Calculated properties

GaAs(110) surface without adsorbates, reaction Ga(CH3)3(g) → Ga(CH3)2* + CH3* (dissociative adsorption; Ga(CH3)2 goes to the Bi atom and CH3 to the Ga atom) at two bonded surface atoms (bare Ga and bare Bi), 1.35 nm² simulation cell by r²SCAN+rVV10 → length of the new Ga-Bi bond in the product 2.97 Å, length of the new C-Ga bond in the product 1.97 Å